First-principles data

PET-OMat-S (machine-learned potential) gives CsBaSb$_{4}$ (Pm, no. 6) a lowest optical-branch frequency at the BZ center (negative for an imaginary mode) of 35.88 cm⁻¹. PBE+D3(BJ) gives WMoS$_{3}$Te (P3m1, no. 156) (+1.5% (0001) biaxial strain) a lowest optical-branch frequency at the BZ center (negative for an imaginary mode) of 31.99 cm⁻¹.